Calculated properties

When ZnTi2Si (P4/mmm) is calculated with r2SCAN, the electronic density of states near the Fermi level (within about 0.2 eV) is 0.601 states/eV per atom, the ⟨vF⟩ is 4.003 10⁵ m/s, the intraband plasma frequency ωp (isotropic average) is 4.550 eV, the ωp (basal plane) is 5.185 eV, the product of resistivity and electron mean free path, averaged over directions is 10.91 10⁻¹⁶ Ω m² and the bulk resistivity × MFP, basal plane is 8.303 10⁻¹⁶ Ω m².
We ran PBEsol on Sc2SSe2 (Immm) (remark: without LO-TO splitting) and found that its highest-frequency Γ mode without LO–TO splitting is 294 cm-1.
We ran r2SCAN+D3(BJ) on Cu2RbCs3P2 (Pm) and found that its directional harmonic mean hole mass ⟨1/mh*⟩⁻¹ is 1.030 mₑ.
We ran MS0 on In2TlKF4 (Pm) and found that its ΔHf is -1.92 eV atom⁻¹.
When Pd3Pt (P-6m2) is calculated with r2SCAN, the electronic density of states near the Fermi level (within about 0.2 eV) is 2.041 states/eV per atom, the ⟨vF⟩ is 2.635 10⁵ m/s, the intraband plasma frequency ωp (isotropic average) is 6.373 eV, the ωp (basal plane) is 6.914 eV, the ħω_p,c is 5.122 eV and the product of resistivity and electron mean free path, averaged over directions is 4.887 10⁻¹⁶ Ω m².
We ran LDA on MoTiN2 (P312) and found that its calculated energy gap is 0.00 eV.
When ZnS (P3m1) is calculated with PBEsol+U, the calculated energy gap is 2.25 eV. Experimentally, ZnS (sphalerite, F-43m) has a band gap of 3.6 eV.
When Na5InO4 (P2/m) is calculated with PBEsol, the frequency of the lowest Γ-point optical mode (negative values denote imaginary frequencies) is 63.90 cm-1.
We ran MACE-MPA-0 (machine-learned potential) on PdPt6Ti (P4/mmm) (+2% biaxial strain in (001), no Poisson relaxation) and found that its frequency of the lowest Γ-point optical mode (negative values denote imaginary frequencies) is 74.21 cm-1.
When BaCoF6 (R-3m) is calculated with r2SCAN, the ΔHf is -2.81 eV atom⁻¹.
We ran MACE-MPA-0 (machine-learned potential) on ordered Mg0.4Zn0.6Te (I-4m2) (+1.5% strain along [110], no Poisson relaxation) and found that its strain energy is 1.165 meV per atom and its uniaxial normal stress (compression negative) is 0.778 GPa.
We ran revTPSS on B2 IrAl (Pm-3m) (-1.5% uniaxial strain along [001]) and found that its calculated energy gap is 0.00 eV.
When D019 Ir3Mo (+1.5% biaxial strain in (0001), no Poisson relaxation) is calculated with HSE06, the calculated energy gap is 0.00 eV.
When CdHgS2 (R3m) is calculated with HISS, the V/N is 25.2 Å³ per atom.
We ran GFN1-xTB (tight binding) on Al3PAs2 (I-4m2) and found that its V/N is 21.5 Å³ per atom.
We ran PBEsol on BiLaRb2TeS3 (Pm) and found that its V/N is 31.4 Å³ per atom.